DFT results

Formula  Space group  Case  Theory  Remark  Largest screened d-shell local moment in the paramagnetic phase [μB]  Highest instantaneous on-site magnetic moment of the d electrons [μB]
LaPdGeN  No. 129  -  PBEsol+DMFT  -  0.013  0.737
Tl2CuNiF6  P4/mmm  neutral Tl vacancy, 30-atom cell  PBEsol+DMFT  not the ground state  1.936  1.952